RPBE gives diffusion of the pair of substitutional Cu and a vacancy on Ta sites along the (0001) twin boundary in WC-type TaN (remark: not checked against measurements; not relaxed in its magnetic state) a segregation energy of the defect from the TaN lattice interior (negative = trapped at the boundary) of -1.35 eV.